Calculated properties

[PBEsol on r²SCAN+rVV10 geometries] free-standing (011) slab of monoclinic (P21/c) Hf0.5Zr0.5O2 with 8 cation layers, layer-by-layer Hf/Zr alternation, 1 O per surface exchanged for Cl (2 Cl per O) in a 38 Å² cell (remark: not checked against measurements): surface energy (mean of both faces, relative to the crystal and free HCl and H2O at 0 K) = 0.48 J/m^2, E_rel w.r.t. bulk monoclinic P21/c, HCl(g) and H2O(g) at 0 K = 142.1 meV per cation, formation energy of the Cl-substituted slab from the clean slab and HCl with loss of H2O, per O replaced by 2 Cl (negative if favourable) = -2.520 eV, absolute difference in E_vac between the top and bottom surfaces = 0.03 eV